Simulation summary

* V-Ir compound VIr3 (space group Pmmn): BLYP density of states N(E) averaged over approximately E_F ± 0.2 eV 0.621 states/eV per atom
* beryllium zinc mercury sulfide Be2ZnHgS4 (space group P-42m): PBEsol lowest zone-center optical phonon frequency (negative if imaginary) 65.28 cm-1, orientationally averaged electronic relative permittivity ε_r,∞ 6.610, direction-averaged n(0) 2.571, extraordinary minus ordinary refractive index 0.064